When V<sub>2</sub>AlC MAX phase is calculated with GGA-PBE, the V/N is 12.0 Å3/atom.
We ran MACE-MPA-0 (machine-learned potential) on Ga4Al3As7 (Cm) (Cm order with 48% unlike pairs) and found that its heat of formation is -0.41 eV per atom.
We ran MACE-MPA-0 (machine-learned potential) on VNbO<sub>4</sub> (Pmma, No. 51) (-1.5% uniaxial strain along [010]) and found that its V/N is 18.6 Å3/atom.
When Mn<sub>6</sub>Ni<sub>16</sub>P<sub>7</sub> (Fm-3m, No. 225) is calculated with GGA-PBE, the heat of formation is -0.42 eV per atom.